Simulation summary

Compound, Symmetry, Theory, "DD-r²SCANH direct–fundamental gap difference Eg,dir − Eg [eV]"
CdBeSe2, Pna21, DD-r2SCANH with spin-orbit coupling, 0.00
Zr3SnO8, No. 1, DD-r2SCANH with spin-orbit coupling, 0.02
Ge3As2P, C2/m, DD-r2SCANH with spin-orbit coupling, 0.10
hexagonal mercuric oxide, -, DD-r2SCANH with spin-orbit coupling, 0.20